With RPBE//rev-vdW-DF2, we obtain for CH3CH2OH* → CH2CH2OH* + H* on Mo(110) already carrying 2.7 × 10¹⁴ CH2CHCH2/cm² (supercell area of 1.12 nm²) (remark: the reactant is unbound in this method, so this means little) a reaction barrier measured from the adsorbed reactant of 0.96 eV. With rev-vdW-DF2, we obtain for the reaction Ru(dmbd)(CO)3* → Ru(CH3C(CH2)C(CH2)CH2)(CO)3* + H* on Al-terminated RuAl(100) precovered with 1.9 CH3CH(CH2)CH3 per nm² (1.61 nm² cell, dmbd: 2,3-dimethylbutadiene) (remark: this method missed its lab check on clean surfaces' barriers; DFT didn't follow the whole path) a reaction barrier measured from the adsorbed reactant of 1.27 eV. With r2SCAN+rVV10//rev-vdW-DF2, we obtain for C2H6(a) → C2H5(a) + H(a) on the Al-terminated (100) face of NiAl (remark: the same calculation in rev-vdW-DF2 missed its lab check) a reaction barrier measured from the adsorbed reactant of 0.90 eV and a transition-state energy referenced to the vapor-phase reactant of 0.72 eV. With r2SCAN+rVV10//rev-vdW-DF2, we obtain for N(CH3)2* dissociation into CH3NCH2* and H* on Si-terminated Mo3Si(110) with 8.9 preadsorbed C atoms per nm² (supercell area of 1.35 nm²) (remark: the same calculation in rev-vdW-DF2 missed its lab check on clean surfaces' barriers; the surface itself rearranges; the barrier may be too high, as the path starts above the reactants' lowest state; the layer rearranges into a higher form than its reference, and a lower one may exist; may include a further rebuilding of the surface) a reaction barrier measured from the adsorbed reactant of 1.43 eV and a reverse activation barrier from the separately adsorbed products of 0.87 eV.